DFT results

When NaAlSe2 (space group I4/mcm, No. 140) is calculated with r2SCAN, the quadrupole coupling size (Al) is 3.09 MHz, the highest NQR line (Al) is 0.926 MHz, the field gradient Vzz (Se) is -12.0 ×10²¹ V/m² and the field gradient's asymmetry (Se) is 0.81.
We ran r2SCAN+rVV10 on Na3PTe4 (space group I-43m) and found that its nearest neighbours (P–Te) is 2.48 Å and its nearest neighbours (Na–Te) is 3.20 Å.